Calculated properties

According to DFT-HSE06, the (100) surface of Bi2O2Se (space group I4/mmm) (7.9 Å film) has an electron affinity of 3.23 eV.

At the revPBE level, the (100) surface of HfO2 (space group P42/nmc) (5.4 Å film) shows an electron affinity of 2.01 eV. Measurements on HfO2 (phase not stated) find an electron affinity of 2.7 eV.

At the PBE+D3(BJ) level, a sheet of ZrSSe (space group R3m) (thickness of 3 layers) (remark: doubtful) shows an electron affinity of 5.59 eV.

At the r2SCAN+D4 level, a sheet of Bi₂Sb₄Te₉ (space group C2/m) (thickness of 2 layers) shows an electron affinity of 4.23 eV.

At the PBE0@PBE level, the cubic CsO₄Cl (001) surface (film 12.1 angstroms in thickness) shows an electron affinity of 0.68 eV.

At the DFT-PBE level, the (10-10) surface of wurtzite InN (space group P63mc) (6.1 Å film) shows an electron affinity of 4.28 eV. As measured, InN (P63mc) has an electron affinity of 5.8 eV.

According to rev-vdW-DF2, a sheet of HfSSe (space group C2/m) (1L) has an electron affinity of 5.35 eV.

At the HSEsol level, the (111) surface of vacancy-ordered double perovskite Rb2TiCl6 (space group Fm-3m) (17.7 Å film) shows an electron affinity of 4.19 eV.

According to DFT-PBEsol, the ordered Cd₀.₈Zn₀.₂Te (112̄0) surface (space group R3m) (film 4.5 angstroms in thickness) has an electron affinity of 3.35 eV.

According to DFT-r2SCAN, the ScZnInO₄ (112̄0) surface (space group R3m) (film 8.5 angstroms in thickness) has an electron affinity of 3.17 eV.

According to DFT-r2SCAN, the (11-20) surface of SnSi3 (space group P3m1) (8.0 Å film, hydrogen-capped) has an electron affinity of 3.15 eV.

At the DFT-HSE06 level, the SnGeSTe (112̄0) surface (space group R3m) (film 8.3 angstroms in thickness) shows an electron affinity of 3.86 eV.

At the PBE+D3(BJ) level, the ordered Hg₀.₅Zn₀.₅Te (112̄0) surface (space group R3m) (film 8.9 angstroms in thickness) shows an electron affinity of 3.87 eV.

According to r2SCAN+D3(BJ), a sheet of BiSbSTe2 (space group R3m) (3 layers) (remark: doubtful) has an electron affinity of 3.92 eV.

At the DFT (LDA) level, a (11-20) film of CdZnO2 (about 8 Å thick (on the ordered crystal's own axes), with Sn for the outermost Cd) shows an electron affinity of 4.29 eV.

At the DFT (LDA) level, a sheet of Al2TeSe (space group R3m) (3 layers) (remark: doubtful) shows an electron affinity of 4.08 eV.